Computed values

When IrAgCu3 [#8] ((001)-plane biaxial strain: +2.4%) is calculated with r2SCAN, the lowest optical phonon at the zone centre (negative if imaginary) is 51.82 cm⁻¹. When Hg2Zn3SSe4 [R3m] is calculated with Stillinger-Weber (force field), the volume is 24.3 Å³ per atom. We ran r2SCAN on RbAgZnS2 [#15] (in the unit cell of RbNaZnS2) (remark: without LO-TO splitting) and found that its top optical phonon is 298 cm⁻¹. We ran r2SCAN on ordered CaGa2Se1.5S2.5 [#6] and found that its volume is 23.4 Å³ per atom. We ran r2SCAN on rubidium hexafluororuthenate(V) (RbRuF6) [#166] and found that its net moment is 0.38 μB per atom. We ran r²SCAN-L on MgPdTe [#216] and found that its density of states within about 0.2 eV of the Fermi level is 0.056 states/eV per atom. We ran TPSS on NaAg2AlF6 [#225] (remark: doubtful: it includes the strain energy of another functional's geometry) and found that its energy of formation is -2.33 eV per atom. We ran PBEsol on D0a NbNi3 (uniaxial [010] strain of -2%) and found that its density of states within about 0.2 eV of the Fermi level is 0.634 states/eV per atom, its energy relative to the unstrained cell is 4.930 meV/atom and its uniaxial stress, positive in tension is -6.879 GPa.